Computed values

Formula & Symmetry & Case & Method & Remark & γ$_{surf}$ [J m⁻²] \\
\hline
CsBiSTe (11-20) & R3m & film 13.0 angstroms in thickness & HSE & - & 0.15 \\
NiAg8 & I4/mmm & (110) surface, 12.0 Å film & HSE & doubtful: it includes the strain energy of another functional's geometry & 0.81 \\